DFT results

* yttrium ruthenium antimonide (Y₃RuSb₄) (space group #164): r2SCAN+rVV10 (remark: the magnetic order is undecided) magnetic moment per atom 0.01 Bohr magnetons per atom